{"compound": "bare rutile TiO2(110)", "system": "ordered monolayer of the carboxylic acid C13H10O2 (R-COOH → RCOO* + H*, R = biphenyl-4-yl, H* on a surface anion)", "method": "rev-vdW-DF2", "remark": "not checked against measurements; sensitive to the slab's thickness; a small difference, which magnifies errors", "grafting energy per additional molecule between grafting densities of 2.61 and 3.49 nm⁻² (negative = favourable) [eV]": -2.0}
{"compound": "bare Au(111) substrate", "system": "ordered monolayer of C6H6O (R-OH → RO* + ½ H2, R = phenyl)", "method": "BEEF-vdW on rev-vdW-DF2 geometries", "remark": "not checked against measurements; without the herringbone reconstruction; a small difference, which magnifies errors", "grafting energy per additional molecule between grafting densities of 3.43 and 3.92 nm⁻² (negative = favourable) [eV]": -0.4, "grafting energy per additional molecule between grafting densities of 3.92 and 4.58 nm⁻² (negative = favourable) [eV]": 0.6}